First-principles data

NbWO4 in Cmmm | DFT (PBE) | K0: 258 GPa
GeC in P3m1 | r2SCAN meta-GGA | computed largest gap near EF: 2.152 eV | computed E_LUMO − E_HOMO: 2.152 eV
orthorhombic Ti3Sn(001), 4.7 Å film | DFT (PBEsol) | work function Φ: 4.32 eV
Cu2InGaSe4 in I-42m, No. 121 | DFT (PBEsol) | cell volume per atom: 22.7 Å3/atom
Ba5SrO6 in C2/m, No. 12, neutral vacant barium site (Va_{Ba}) (site 1 of 3), 24-atom cell, from the pure elements | MACE-MPA-0 (machine-learned potential) | E_f: 5.34 eV
AgF2 in P21/c, No. 14 | PET-MAD-S 1.6 (machine-learned potential) (remark: doubtful: it includes the strain energy of another functional's geometry) | E_form: -1.30 eV/atom [experimental value: AgF2 (Pbca): formation enthalpy = -86 kcal/mol (298 K)]
α-ZrSi in Pnma, (010) surface, 7.5 Å film | DFT (PBEsol) | γ_surf: 2.04 J m-2
Pb6SeTe5(10-10) in P-3m1, No. 164, 3.9 Å film | r2SCAN meta-GGA | computed bandgap energy: 0.70 eV
HgZn2S3 in P63mc, No. 186, neutral mercury-on-sulfur antisite defect (Hg_{S}) (next to 4 Zn), 36-atom cell, from the pure elements | DFT (PBE) | E_f: 3.95 eV
NiAl3 in Cmmm, No. 65, germanium substituting for aluminum (Ge_{Al}) (next to 10 Al and 2 Ni), 1 in 24 | MACE-MPA-0 (machine-learned potential) | substitutional energy: 0.46 eV
CoNi4Al5 in P4/mmm, No. 123 | DFT (PBEsol) | elastic stiffness constant C33: 217.7 GPa | elastic stiffness constant C44: 130.3 GPa | Poisson's ratio (Voigt–Reuss–Hill average): 0.311 | polycrystalline longitudinal sound velocity: 6.757 km s⁻¹ | transverse elastic wave velocity in the polycrystal: 3.540 km s⁻¹ | ΘD (elastic): 520.2 K
GeSi2C2Sn(11-20) in P3m1, No. 156, 7.0 Å film | PBE+D3(BJ) | valence band maximum below the vacuum level: 4.46 eV